Calculated properties

Compound	Case	Theory	Remark	Result
NH adsorbed on OH-terminated amorphous SiO<sub>2</sub> (4.1 OH nm⁻²)	coverage 0.69 per nm², intact	r2SCAN+rVV10	one small patch, and a learned potential made the glass; the surface is metastable, as it has a lower form; at best metastable, as a reacted form is lower in r2SCAN+rVV10	shortest H-bond distance r(H···N), surface O-H donor 1.95 Å; largest change in nitrogen-hydrogen bond length on adsorption -0.006 Å
EtSH adsorbed on Si(100)-(2×1), with one OH and one H on each dimer, and every OH on the same side of the row	coverage 0.85 per nm², intact	r2SCAN+rVV10	-	d<sub>min</sub>(H···O) for S-H···O hydrogen bonds donated by the adsorbate 2.11 Å
SeEt2 adsorbed on hydroxylated α-Al2O3(0001), with 15.3 bridging OH per nm²	coverage 0.73 per nm², intact	r2SCAN+rVV10	-	shortest H-bond distance r(H···Se), surface O-H donor 2.54 Å
H<sub>2</sub>O<sub>2</sub> at the β-Si<sub>3</sub>N<sub>4</sub>(0001) surface with F and NH densities of 6.0 and 6.0 per nm²	coverage 0.67 per nm², intact	r2SCAN+rVV10	-	d<sub>min</sub>(H···F) for O-H···F hydrogen bonds donated by the adsorbate 1.89 Å; largest change in oxygen-hydrogen bond length on adsorption 0.005 Å; largest O-O bond length change, adsorbed minus free molecule 0.000 Å